Crystal & Symmetry & System & Theory & Result \\
\hline
trigonal magnesium cadmium telluride MgCd₂Te₃ & P3m1 & +1.2% uniaxial strain along [11-20] & MACE-MPA-0 (machine-learned potential) & E_strain 0.524 meV per atom; σ_uniaxial (tensile > 0) 0.386 GPa \\
orthorhombic aluminum tantalum oxide AlTaO₄ & Cmc2₁ & +2.25% shear strain between [001] and [010] & DFT-r2SCAN & E_strain 2.019 meV per atom; σ_shear 2.419 GPa \\
zinc-blende InP & - & -1.5% uniaxial strain along [110] & DFT (LDA) & E_strain 1.661 meV per atom; σ_uniaxial (tensile > 0) -1.436 GPa \\
triclinic Li₄GeO₄ & P-1 & -2% biaxial strain in the (001) plane & rigid-ion Morse (force field) & E_strain 3.216 meV per atom; direction-averaged in-plane stress σip (positive for tension) -2.477 GPa \\
Ta2MoReS8 & Cm & +1.2% biaxial strain in the (100) plane & PBE+D3(BJ) & E_strain 3.741 meV per atom; direction-averaged in-plane stress σip (positive for tension) 3.024 GPa \\
hexagonal rubidium iron chloride RbFeCl₃ & P6₃/mmc & -1% biaxial strain in the (0001) plane & MACE-MPA-0 (machine-learned potential) & E_strain 0.651 meV per atom; direction-averaged in-plane stress σip (positive for tension) -0.411 GPa \\
tetragonal strontium ruthenium niobium oxide Sr₂RuNbO₆ & P4/mmm & -1.5% biaxial strain in the (001) plane & MACE-MPA-0 (machine-learned potential) & E_strain 5.416 meV per atom; direction-averaged in-plane stress σip (positive for tension) -4.472 GPa \\
alpha-Zr & P63/mmc & -1.2% biaxial strain in the (0001) plane & PET-MAD-S 1.6 (machine-learned potential) & E_strain 3.691 meV per atom; direction-averaged in-plane stress σip (positive for tension) -2.083 GPa \\
CaF2-type CoSi₂ & - & -1.5% biaxial strain in the (001) plane & GFN1-xTB (tight binding) & E_strain 2.967 meV per atom; direction-averaged in-plane stress σip (positive for tension) -2.232 GPa \\
HfSe2 & - & sheet, +2% biaxial strain in its plane & MACE-MPA-0 (machine-learned potential) & E_strain 7.578 meV per atom; mean in-plane 2D stress (positive = tensile) 1.401 N/m \\
α-Li₃N & - & +1% uniaxial strain along [0001] & DFT-PBEsol & E_strain 0.316 meV per atom; σ_uniaxial (tensile > 0) 1.413 GPa \\
WMo2N3 & P-3m1 & +3% biaxial strain in the (0001) plane, other dimensions held & PET-OMAD-S (machine-learned potential) & E_strain 40.06 meV per atom; direction-averaged in-plane stress σip (positive for tension) 20.29 GPa \\
trigonal In₄Ga₄SSe₇ & P3m1 & -1.5% biaxial strain in the (0001) plane & SevenNet-l3i5+D3(BJ) (machine-learned potential) & E_strain 3.393 meV per atom; direction-averaged in-plane stress σip (positive for tension) -1.364 GPa \\
monoclinic indium aluminum nitride InAl₃N₄ & Cm & +1% uniaxial strain along [001] & DFT-PBEsol & E_strain 0.877 meV per atom; σ_uniaxial (tensile > 0) 2.517 GPa \\
cubic cadmium zinc gallium oxide CdZnGa₄O₈ & F-43m & +2.4% uniaxial strain along [110], other dimensions held & MACE-MPA-0+D3(BJ) (machine-learned potential) & E_strain 5.127 meV per atom; σ_uniaxial (tensile > 0) 6.024 GPa \\
tetragonal Si₂C₃ & I-4m2 & -1.2% uniaxial strain along [001] & DFT-r2SCAN & E_strain 1.919 meV per atom; σ_uniaxial (tensile > 0) -5.335 GPa \\